Simulation summary

Crystal, Symmetry, Case, Functional, Result
As₂LaNi₂Zn, P3̄m1, -, SevenNet-0 (machine-learned potential), lowest optical phonon at the zone centre (negative if imaginary) 72.07 cm⁻¹
Li2TlPO4, I-42m, -1% uniaxial strain along [100], DFT-r2SCAN, calculated band gap 3.82 eV
AgAuSn, F4̄3m, -, DFT (LDA), elastic constant C44 8.60 GPa; Poisson's ratio (Hill average) 0.472; longitudinal speed of sound in a polycrystal 3.144 km/s; transverse speed of sound in a polycrystal 0.719 km/s; elastic Debye temperature 88.52 K
Ni₆TaV, Cmmm, under uniaxial strain of +3% in the [100] direction, DFT-r2SCAN, longest distance from V to its first shell of neighbours 2.585 Å; mean transverse strain -0.837 %
InMgYZn₂, I4̄m2, -, PET-OMat-S (machine-learned potential), shear modulus (Hill average) 16.55 GPa; Young's modulus (Hill average) 45.41 GPa; elastic constant C11 66.20 GPa; elastic constant C12 63.84 GPa; elastic constant C13 43.21 GPa; elastic constant C33 102.2 GPa
AlBiCa₂O₆, R3, -, DFT-PBEsol, elastic constant C33 180.5 GPa; elastic constant C44 58.38 GPa; Poisson's ratio (Hill average) 0.301; longitudinal speed of sound in a polycrystal 6.215 km/s; transverse speed of sound in a polycrystal 3.316 km/s; elastic Debye temperature 472.6 K
MgAg2SiSe4, I-42m, -, DFT-PBEsol, formation energy -0.47 eV/atom
Rh3Cu2In, P4/mmm, -, PET-OMat-S (machine-learned potential), elastic constant C44 92.39 GPa; Poisson's ratio (Hill average) 0.353
BrCsI₃OTa, P1, -, DFT-PBEsol, electron effective mass 1.03 m_e
I₆Pb₂Zn, P3̄1m, lattice parameters set to Pb₂CdI₆ values, r2SCAN+rVV10, calculated band gap 2.47 eV
Se₄SnZr, C2/m, lattice parameters set to ZrTiSe₄ values, r2SCAN+rVV10, mean distance to the nearest neighbour 2.665 Å; mean distance from the Sn site to its 6 nearest neighbours 2.682 Å
Al₂BaSn₃, P6/mmm, -, optB88-vdW, volume 29.8 Å³/atom
TiTaIr2, Pm, -, PBEsol+DMFT, largest lasting moment of a d shell in the paramagnet 0.100 μB; largest instantaneous moment of a d shell 1.552 μB; mass enhancement of the quasiparticles 1.056
Ni₅Si, C2/m, -, DFT-r2SCAN, magnetic moment 0.29 μB/atom
BaRuGa3, I4mm, -, DFT-PBEsol, bulk modulus 52 GPa
MgO₂Zn, P4/mmm, "under uniaxial strain of +1% in the [110] direction, other dimensions fixed", PET-OMAD-S (machine-learned potential), "energy relative to the unstrained cell 0.775 meV/atom; uniaxial stress, positive in tension 2.522 GPa"